Calculated properties

the gas-phase oxidative addition Rh(hfac)(CO)2 + H2 → RhH2(hfac)(CO)2, hfac: hexafluoroacetylacetonate | transition-state theory with Eckart tunneling on PBE0-D3(BJ)//ωB97X-D3(BJ) (remark: the same calculation in ωB97M-V missed its lab check on rates; may be far slower at low pressure) | log10 of the rate constant in cm³ molecule⁻¹ s⁻¹ (100 °C, high-pressure limit) -24.1 | log10 of the rate constant in cm³ molecule⁻¹ s⁻¹ (200 °C, high-pressure limit) -21.4 | log10 of the rate constant in cm³ molecule⁻¹ s⁻¹ (300 °C, high-pressure limit) -19.6 | log10 of the rate constant in cm³ molecule⁻¹ s⁻¹ (400 °C, high-pressure limit) -18.4
gas-phase proton-transfer reaction Al(CH3)2Cl + N2H4 → Al(NH2NH)(CH3)Cl + CH4 | transition-state theory with Eckart tunneling on CCSD(T)//ωB97X-D3(BJ) (remark: the same calculation in ωB97M-V missed its lab check on rates) | log10 of the rate constant in cm³ molecule⁻¹ s⁻¹ (100 °C, high-pressure limit) -17.2 | log10 of the rate constant in cm³ molecule⁻¹ s⁻¹ (200 °C, high-pressure limit) -16.7 | log10 of the rate constant in cm³ molecule⁻¹ s⁻¹ (300 °C, high-pressure limit) -16.3 | log10 of the rate constant in cm³ molecule⁻¹ s⁻¹ (400 °C, high-pressure limit) -15.9
gas-phase oxidative addition Rh(C2H4)Cp + H2 → RhH2(C2H4)Cp | transition-state theory with Eckart tunneling on PBE0-D3(BJ)//ωB97X-D3(BJ) (remark: the same calculation in ωB97M-V missed its lab check on rates; in ωB97M-V at 300 °C it's limited by collisions, so only an upper bound; overstated, as the saddle lies below the reactants; may be far slower at low pressure) | log10 of the rate constant in cm³ molecule⁻¹ s⁻¹ (100 °C, high-pressure limit) -8.8 | log10 of the rate constant in cm³ molecule⁻¹ s⁻¹ (200 °C, high-pressure limit) -8.8 | log10 of the rate constant in cm³ molecule⁻¹ s⁻¹ (300 °C, high-pressure limit) -8.7 | log10 of the rate constant in cm³ molecule⁻¹ s⁻¹ (400 °C, high-pressure limit) -8.7
reaction of NbF5 with Si2H6 to form Nb(SiH3)F4 and SiH3F in the gas phase | transition-state theory with Eckart tunneling on PW6B95-D3(BJ)//ωB97X-D3(BJ) (remark: not checked against measurements; part of the path wasn't followed, so the barrier may be higher) | log10 of the rate constant in cm³ molecule⁻¹ s⁻¹ (100 °C, high-pressure limit) -26.4 | log10 of the rate constant in cm³ molecule⁻¹ s⁻¹ (200 °C, high-pressure limit) -23.9 | log10 of the rate constant in cm³ molecule⁻¹ s⁻¹ (300 °C, high-pressure limit) -22.3 | log10 of the rate constant in cm³ molecule⁻¹ s⁻¹ (400 °C, high-pressure limit) -21.1
gas-phase proton-transfer reaction WCl6 + HCOOH → W(HCOO)Cl5 + HCl | transition-state theory with Eckart tunneling on PBE0-D3(BJ)//ωB97X-D3(BJ) (remark: the same calculation in ωB97M-V missed its lab check on rates; part of the path wasn't followed, so the barrier may be higher) | log10 of the rate constant in cm³ molecule⁻¹ s⁻¹ (100 °C, high-pressure limit) -27.6 | log10 of the rate constant in cm³ molecule⁻¹ s⁻¹ (200 °C, high-pressure limit) -24.8 | log10 of the rate constant in cm³ molecule⁻¹ s⁻¹ (300 °C, high-pressure limit) -22.9 | log10 of the rate constant in cm³ molecule⁻¹ s⁻¹ (400 °C, high-pressure limit) -21.5
gas-phase reaction SiCl3(CH2CH2CH3) + HOSiH2OSiH2OH → SiCl2(CH2CH2CH3)(OSiH2OSiH2OH) + HCl, second reactant: a molecular model of a pair of neighbouring silanols; surface modeled: silica | transition-state theory with Eckart tunneling on PBE0-D3(BJ)//ωB97X-D3(BJ) (remark: not checked against measurements; a proton relay through the neighboring OH wasn't searched, and can be far lower; part of the path wasn't followed, so the barrier may be higher) | log10 of the rate constant in cm³ molecule⁻¹ s⁻¹ (100 °C, high-pressure limit) -24.0 | log10 of the rate constant in cm³ molecule⁻¹ s⁻¹ (200 °C, high-pressure limit) -22.5 | log10 of the rate constant in cm³ molecule⁻¹ s⁻¹ (300 °C, high-pressure limit) -21.5 | log10 of the rate constant in cm³ molecule⁻¹ s⁻¹ (400 °C, high-pressure limit) -20.7
formation of ZrCl3 and SiCl4 from ZrCl4 and SiCl3 via gas-phase abstraction | transition-state theory with Eckart tunneling on PW6B95-D3(BJ)//ωB97X-D3(BJ) (remark: not checked against measurements) | log10 of the rate constant in cm³ molecule⁻¹ s⁻¹ (100 °C, high-pressure limit) -17.0 | log10 of the rate constant in cm³ molecule⁻¹ s⁻¹ (200 °C, high-pressure limit) -16.5 | log10 of the rate constant in cm³ molecule⁻¹ s⁻¹ (300 °C, high-pressure limit) -16.2 | log10 of the rate constant in cm³ molecule⁻¹ s⁻¹ (400 °C, high-pressure limit) -16.0
gas-phase reaction between WOCl4 and atomic H yielding WOCl3 and HCl by abstraction | transition-state theory with Eckart tunneling on CCSD(T)//ωB97X-D3(BJ) (remark: not checked against measurements; strong spin-orbit coupling is left out; its basis overbinds saddles with such heavy atoms, so the barrier is probably too low) | log10 of the rate constant in cm³ molecule⁻¹ s⁻¹ (100 °C, high-pressure limit) -11.9 | log10 of the rate constant in cm³ molecule⁻¹ s⁻¹ (200 °C, high-pressure limit) -11.4 | log10 of the rate constant in cm³ molecule⁻¹ s⁻¹ (300 °C, high-pressure limit) -11.1 | log10 of the rate constant in cm³ molecule⁻¹ s⁻¹ (400 °C, high-pressure limit) -10.9
reaction of RhCl(CO)2 with SiH2Cl2 to form Rh(SiHCl2)(CO)2 and HCl in the gas phase | transition-state theory with Eckart tunneling on PBE0-D3(BJ)//ωB97X-D3(BJ) (remark: not checked against measurements; a lower saddle may exist) | log10 of the rate constant in cm³ molecule⁻¹ s⁻¹ (100 °C, high-pressure limit) -14.0 | log10 of the rate constant in cm³ molecule⁻¹ s⁻¹ (200 °C, high-pressure limit) -14.1 | log10 of the rate constant in cm³ molecule⁻¹ s⁻¹ (300 °C, high-pressure limit) -14.2 | log10 of the rate constant in cm³ molecule⁻¹ s⁻¹ (400 °C, high-pressure limit) -14.2
gas-phase reaction HfI4 + Si(NH2)(OSiH3)3 → Hf(NH2)I3 + SiI(OSiH3)3, second reactant: a molecular model of an amino group on oxide; surface modeled: silicon oxynitride | transition-state theory with Eckart tunneling on PW6B95-D3(BJ)//ωB97X-D3(BJ) (remark: not checked against measurements; the pair has a much lower bound form, so the molecule may stay on the site instead; another of the model's groups binds in the highest saddle, which may lie too low) | log10 of the rate constant in cm³ molecule⁻¹ s⁻¹ (100 °C, high-pressure limit) -19.0 | log10 of the rate constant in cm³ molecule⁻¹ s⁻¹ (200 °C, high-pressure limit) -18.8 | log10 of the rate constant in cm³ molecule⁻¹ s⁻¹ (300 °C, high-pressure limit) -18.6 | log10 of the rate constant in cm³ molecule⁻¹ s⁻¹ (400 °C, high-pressure limit) -18.4
the gas-phase abstraction Ir(EtCp)(chd) + H → Ir(cyclo[CH2CHCHCHCHCH])(EtCp) + H2, chd: 1,3-cyclohexadiene | transition-state theory with Eckart tunneling on r2SCAN-D4//ωB97X-D3(BJ) (remark: not checked against measurements) | log10 of the rate constant in cm³ molecule⁻¹ s⁻¹ (100 °C, high-pressure limit) -9.5 | log10 of the rate constant in cm³ molecule⁻¹ s⁻¹ (200 °C, high-pressure limit) -9.8 | log10 of the rate constant in cm³ molecule⁻¹ s⁻¹ (300 °C, high-pressure limit) -9.9 | log10 of the rate constant in cm³ molecule⁻¹ s⁻¹ (400 °C, high-pressure limit) -10.0
gas-phase ligand-exchange reaction MoOCl3 + SiH2I2 → MoOCl2I + SiH2ClI | transition-state theory with Eckart tunneling on r2SCAN-D4//ωB97X-D3(BJ) (remark: not checked against measurements) | log10 of the rate constant in cm³ molecule⁻¹ s⁻¹ (100 °C, high-pressure limit) -20.2 | log10 of the rate constant in cm³ molecule⁻¹ s⁻¹ (200 °C, high-pressure limit) -19.3 | log10 of the rate constant in cm³ molecule⁻¹ s⁻¹ (300 °C, high-pressure limit) -18.7 | log10 of the rate constant in cm³ molecule⁻¹ s⁻¹ (400 °C, high-pressure limit) -18.3
vapor-phase SiH4 addition to VOCl3 producing V(SiH3)(OH)Cl3 | transition-state theory with Eckart tunneling on CCSD(T)//ωB97X-D3(BJ) (remark: not checked against measurements; a large T1 diagnostic; may be far slower at low pressure; its basis overbinds saddles with such heavy atoms, so the barrier is probably too low) | log10 of the rate constant in cm³ molecule⁻¹ s⁻¹ (100 °C, high-pressure limit) -36.4 | log10 of the rate constant in cm³ molecule⁻¹ s⁻¹ (200 °C, high-pressure limit) -31.7 | log10 of the rate constant in cm³ molecule⁻¹ s⁻¹ (300 °C, high-pressure limit) -28.5 | log10 of the rate constant in cm³ molecule⁻¹ s⁻¹ (400 °C, high-pressure limit) -26.2
formation of PtCl(CO)2 and SiH3Cl from PtCl2(CO)2 and SiH3 via gas-phase abstraction | transition-state theory with Eckart tunneling on PBE0-D3(BJ)//ωB97X-D3(BJ) (remark: not checked against measurements; in ωB97M-V at 300 °C it's limited by collisions, so only an upper bound; overstated, as the saddle lies below the reactants; strong spin-orbit coupling is left out) | log10 of the rate constant in cm³ molecule⁻¹ s⁻¹ (100 °C, high-pressure limit) -9.4 | log10 of the rate constant in cm³ molecule⁻¹ s⁻¹ (200 °C, high-pressure limit) -9.3 | log10 of the rate constant in cm³ molecule⁻¹ s⁻¹ (300 °C, high-pressure limit) -9.4 | log10 of the rate constant in cm³ molecule⁻¹ s⁻¹ (400 °C, high-pressure limit) -9.7
the gas-phase protolysis Si(CH3)3(N(CH3)2) + N2H4 → Si(CH3)3(NHNH2) + HN(CH3)2 | transition-state theory with Eckart tunneling on PBE0-D3(BJ)//ωB97X-D3(BJ) (remark: the same calculation in ωB97M-V missed its lab check on rates) | log10 of the rate constant in cm³ molecule⁻¹ s⁻¹ (100 °C, high-pressure limit) -32.0 | log10 of the rate constant in cm³ molecule⁻¹ s⁻¹ (200 °C, high-pressure limit) -28.5 | log10 of the rate constant in cm³ molecule⁻¹ s⁻¹ (300 °C, high-pressure limit) -26.2 | log10 of the rate constant in cm³ molecule⁻¹ s⁻¹ (400 °C, high-pressure limit) -24.5
gas-phase protolysis WH2Cp2 + N2H4 → WH(NH2NH)Cp2 + H2 | transition-state theory with Eckart tunneling on PBE0-D3(BJ)//ωB97X-D3(BJ) (remark: the same calculation in ωB97M-V missed its lab check on rates) | log10 of the rate constant in cm³ molecule⁻¹ s⁻¹ (100 °C, high-pressure limit) -49.0 | log10 of the rate constant in cm³ molecule⁻¹ s⁻¹ (200 °C, high-pressure limit) -41.6 | log10 of the rate constant in cm³ molecule⁻¹ s⁻¹ (300 °C, high-pressure limit) -36.8 | log10 of the rate constant in cm³ molecule⁻¹ s⁻¹ (400 °C, high-pressure limit) -33.3
gas-phase proton-transfer reaction SiH2Cl2 + H2O2 → SiHCl2OOH + H2 | transition-state theory with Eckart tunneling on ωB97M-V//ωB97X-D3(BJ) (remark: this method missed its lab check on rates) | log10 of the rate constant in cm³ molecule⁻¹ s⁻¹ (100 °C, high-pressure limit) -32.3 | log10 of the rate constant in cm³ molecule⁻¹ s⁻¹ (200 °C, high-pressure limit) -28.6 | log10 of the rate constant in cm³ molecule⁻¹ s⁻¹ (300 °C, high-pressure limit) -26.1 | log10 of the rate constant in cm³ molecule⁻¹ s⁻¹ (400 °C, high-pressure limit) -24.3
gas-phase abstraction TaH3Cp2 + H → TaH2Cp2 + H2 | transition-state theory with Eckart tunneling on r2SCAN-D4//ωB97X-D3(BJ) (remark: not checked against measurements; strong spin-orbit coupling is left out) | log10 of the rate constant in cm³ molecule⁻¹ s⁻¹ (100 °C, high-pressure limit) -8.9 | log10 of the rate constant in cm³ molecule⁻¹ s⁻¹ (200 °C, high-pressure limit) -9.1 | log10 of the rate constant in cm³ molecule⁻¹ s⁻¹ (300 °C, high-pressure limit) -9.2 | log10 of the rate constant in cm³ molecule⁻¹ s⁻¹ (400 °C, high-pressure limit) -9.2
the gas-phase protolysis WOF4 + HI → WOF3I + HF | transition-state theory with Eckart tunneling on PBE0-D3(BJ)//ωB97X-D3(BJ) (remark: the same calculation in ωB97M-V missed its lab check on rates) | log10 of the rate constant in cm³ molecule⁻¹ s⁻¹ (100 °C, high-pressure limit) -20.9 | log10 of the rate constant in cm³ molecule⁻¹ s⁻¹ (200 °C, high-pressure limit) -19.2 | log10 of the rate constant in cm³ molecule⁻¹ s⁻¹ (300 °C, high-pressure limit) -18.1 | log10 of the rate constant in cm³ molecule⁻¹ s⁻¹ (400 °C, high-pressure limit) -17.3
the gas-phase silylation Pt(MeCp)(CH3)3 + Si2H6 → Pt(MeCp)(SiH3)(CH3)2 + SiH3CH3 | transition-state theory with Eckart tunneling on ωB97M-V//ωB97X-D3(BJ) (remark: not checked against measurements; part of the path wasn't followed, so the barrier may be higher; a far lower saddle may exist) | log10 of the rate constant in cm³ molecule⁻¹ s⁻¹ (100 °C, high-pressure limit) -38.2 | log10 of the rate constant in cm³ molecule⁻¹ s⁻¹ (200 °C, high-pressure limit) -33.6 | log10 of the rate constant in cm³ molecule⁻¹ s⁻¹ (300 °C, high-pressure limit) -30.6 | log10 of the rate constant in cm³ molecule⁻¹ s⁻¹ (400 °C, high-pressure limit) -28.4
gas-phase insertion pathway from SiH2Cl2 + SiH2 to SiH2ClSiH2Cl | transition-state theory with Eckart tunneling on CCSD(T)//ωB97X-D3(BJ) (remark: the same calculation in ωB97M-V missed its lab check on rates; overstated, as the saddle lies below the reactants; may be far slower at low pressure) | log10 of the rate constant in cm³ molecule⁻¹ s⁻¹ (100 °C, high-pressure limit) -11.2 | log10 of the rate constant in cm³ molecule⁻¹ s⁻¹ (200 °C, high-pressure limit) -11.7 | log10 of the rate constant in cm³ molecule⁻¹ s⁻¹ (300 °C, high-pressure limit) -12.0 | log10 of the rate constant in cm³ molecule⁻¹ s⁻¹ (400 °C, high-pressure limit) -12.2
vapor-phase H2 addition to WOCl4 producing WH(OH)Cl4 | transition-state theory with Eckart tunneling on PW6B95-D3(BJ)//ωB97X-D3(BJ) (remark: not checked against measurements; may be far slower at low pressure) | log10 of the rate constant in cm³ molecule⁻¹ s⁻¹ (100 °C, high-pressure limit) -38.5 | log10 of the rate constant in cm³ molecule⁻¹ s⁻¹ (200 °C, high-pressure limit) -33.2 | log10 of the rate constant in cm³ molecule⁻¹ s⁻¹ (300 °C, high-pressure limit) -29.5 | log10 of the rate constant in cm³ molecule⁻¹ s⁻¹ (400 °C, high-pressure limit) -26.9
the gas-phase protolysis IrF6 + CH3OH → Ir(CH3O)F5 + HF | transition-state theory with Eckart tunneling on r2SCAN-D4//ωB97X-D3(BJ) (remark: the same calculation in ωB97M-V missed its lab check on rates; strong spin-orbit coupling is left out) | log10 of the rate constant in cm³ molecule⁻¹ s⁻¹ (100 °C, high-pressure limit) -30.3 | log10 of the rate constant in cm³ molecule⁻¹ s⁻¹ (200 °C, high-pressure limit) -26.4 | log10 of the rate constant in cm³ molecule⁻¹ s⁻¹ (300 °C, high-pressure limit) -23.8 | log10 of the rate constant in cm³ molecule⁻¹ s⁻¹ (400 °C, high-pressure limit) -22.0
the gas-phase reaction Al(CH3)3 + Si(OCH3)(OSiH3)3 → Al(OSi(OSiH3)3)(CH3)2 + C2H6, second reactant: a molecular model of a methoxy group; surface modeled: silica | transition-state theory with Eckart tunneling on PW6B95-D3(BJ)//ωB97X-D3(BJ) (remark: not checked against measurements) | log10 of the rate constant in cm³ molecule⁻¹ s⁻¹ (100 °C, high-pressure limit) -37.9 | log10 of the rate constant in cm³ molecule⁻¹ s⁻¹ (200 °C, high-pressure limit) -33.2 | log10 of the rate constant in cm³ molecule⁻¹ s⁻¹ (300 °C, high-pressure limit) -30.1 | log10 of the rate constant in cm³ molecule⁻¹ s⁻¹ (400 °C, high-pressure limit) -27.9